Calculated properties

## Cd2Hg8Se3S5Te2 (C2)
MS1 results
remark: doubtful: it includes the strain energy of another functional's geometry
E$_f$: -0.24 eV atom⁻¹

## AgHfSc (Pnma)
rMS-RPBEl results
remark: doubtful: it includes the strain energy of another functional's geometry
E$_f$: -0.12 eV atom⁻¹

## Cu$_2$AgAsS$_4$ (Pmn2$_1$)
r²SCAN+D3(BJ) results
remark: doubtful: it includes the strain energy of another functional's geometry
E$_f$: -0.27 eV atom⁻¹

## SrIr2Ge2 (I4/mmm)
rVV10 results
remark: doubtful: it includes the strain energy of another functional's geometry
E$_f$: -0.60 eV atom⁻¹

## Al$_3$Ir (Cmcm)
HSE results
remark: doubtful: it includes the strain energy of another functional's geometry
E$_f$: -0.77 eV atom⁻¹

## SnMo$_3$S$_7$Te (P3m1)
r²SCAN+rVV10 results
E$_f$: -0.69 eV atom⁻¹

## Au$_5$Pd$_4$ (I4/mmm)
LDA results
remark: doubtful: it includes the strain energy of another functional's geometry
E$_f$: -0.04 eV atom⁻¹

## H$_2$V$_2$O$_5$ (C2/m)
r²SCAN results
E$_f$: -2.06 eV atom⁻¹

## Mg6RhAg2 (P-3m1)
GGA-PBEsol results
E$_f$: -0.19 eV atom⁻¹

## PtGeS (Pca2$_1$)
MACE-MPA-0 (machine-learned potential) results
E$_f$: -0.58 eV atom⁻¹

## Sc6Ga2N (Fm-3m)
r²SCAN results
E$_f$: -0.86 eV atom⁻¹

## Zn4P2Sb3As3 (P1)
r²SCAN results
E$_f$: -0.07 eV atom⁻¹

## Pd5SnTe2 (I4/mmm)
r²SCAN+D3(BJ) results
E$_f$: -0.45 eV atom⁻¹

## LiSnAs (R-3m)
HSE results
E$_f$: -0.41 eV atom⁻¹

## Al$_3$FeSi$_2$ (Pbcn)
SevenNet-l3i5 (machine-learned potential) results
E$_f$: -0.28 eV atom⁻¹

## Sc4PdZnGa2 (R-3m)
r²SCAN results
E$_f$: -0.69 eV atom⁻¹